Calculated properties

Formula; System; Functional; Change in the cation's energy on relaxing from the neutral's geometry [eV]
gaseous AsClBr; name: bromochloroarsenic; ωB97M-V//ωB97X-D3(BJ); -0.15